Computed values

| Compound | Space group | Case | measured | Theory | Remark | Surface energy σ [J/m2] |
|---|---|---|---|---|---|---|
| Co2Pd | P-3m1 | (11-20)-oriented surface, 3.9 Å film | - | DFT (PBE) | - | 1.89 |
| O3SnZn | C2/m | (100)-oriented surface, 19.0 Å film | - | MACE-MPA-0 (machine-learned potential) | - | 0.67 |
| ordered Hg0.5Zn0.5S | P3m1 | (11-20)-oriented surface, 3.9 Å film | - | DFT (PBE) | doubtful: it includes the strain energy of another functional's geometry | 0.22 |
| MnNi2Ge2 | Cmcm | (001) surface, 4.8 Å film | - | DFT (PBE) | doubtful: it includes the strain energy of another functional's geometry | 0.85 |
| AgFSeSr | P4/nmm | (100)-oriented surface, 4.2 Å film | - | DFT (PBE) | - | 0.47 |
| MgAu2Al | P63/mmc | (10-10) surface, 11.5 Å film | - | PBE+D3 | doubtful: it includes the strain energy of another functional's geometry | 1.77 |
| cubic NZr | - | (110)-oriented surface, 6.5 Å film | - | DFT (PBEsol) | doubtful: it includes the strain energy of another functional's geometry | 2.92 |
| Lu | P63/mmc | (0001) surface, 5.5 Å film | - | DFT (PBEsol) | doubtful: it includes the strain energy of another functional's geometry | 1.20 |
| Ge3PbSi2 | Imm2 | (010)-oriented surface, 6.1 Å film | - | SevenNet-0 (machine-learned potential) | - | 0.68 |
| BaCClNS | P21/m | (010)-oriented surface, 11.4 Å film | - | DFT (PBEsol) | - | 0.30 |
| Mo2Nb2W | C2/m | (100)-oriented surface, 19.5 Å film | - | PET-MAD-S 1.6 (machine-learned potential) | - | 2.69 |
| B19 TiPt | Pmma | (100) surface, 9.1 Å film | - | DFT (PBEsol) | doubtful: the cells may differ in a second way, such as a distortion that only some of them made, so their differences needn't come from the stated change | 2.14 |
| Ag | R-3m | (0001)-oriented surface, 21.3 Å film | Ag (Fm-3m): mean surface energy = 1.14 J/m² (crystal-vapor) | PET-OMat-S (machine-learned potential) | - | 0.69 |
| SiTi | Cmmm | (100)-oriented surface, 9.0 Å film | - | DFT-LDA | doubtful: it includes the strain energy of another functional's geometry | 2.01 |
| MgAl | R-3m | (11-20) surface, 9.2 Å film | - | PET-OMat-S (machine-learned potential) | - | 0.65 |
| Al2LaO6Sc | Imm2 | (100)-oriented surface, 8.0 Å film | - | MACE-MPA-0+D3(BJ) (machine-learned potential) | - | 1.86 |